Calculated properties

1. tetragonal LaVO$_4$ [I4$_1$/amd, no. 141], Na on the La site, 1 out of 6: DFT-r2SCAN total spin moment per cell 2.001 μ_B, largest atomic spin magnetic moment 0.241 μ_B
2. Bi$_2$Si$_3$O$_9$ [P6$_3$/m, no. 176], Se on the Bi site, 1 out of 4: optB88-vdW total spin moment per cell 0.999 μ_B, largest atomic spin magnetic moment 0.450 μ_B